Calculated properties

SeO₂Cl₂ in Fdd2, external pressure of 4 GPa | HSE06+D3 | theoretical VBM–CBM gap 4.15 eV
LaGaB2O6 in R-3 | HSE06 hybrid DFT | theoretical VBM–CBM gap 6.76 eV